1. OH-terminated amorphous SiO₂ (4.1 OH nm⁻²), reaction O-[C3H9Si]* + CoCp2 → O-Co(C5H5)* + [C3H9Si]C5H5 (CoCp2 = bis(cyclopentadienyl)cobalt) at a full inhibitor layer of (dimethylamino)trimethylsilane (bound by SiMe3(NMe2) + H* → SiC3H9* + C2H7N; 2.8 per nm²), less one molecule per cell,, 1.45 nm² surface unit cell, gas-phase pressure of 10 Pa: transition-state theory on rev-vdW-DF2//r²SCAN+rVV10 (remark: not checked against measurements; a structure isn't fully relaxed; from a constrained structure, not a true saddle; one patch of a glass that a learned potential made; the slab has a lower form; with estimated vibrations) common logarithm of the forward reaction rate coefficient (per second, from the adsorbed state) at 250 °C -20.0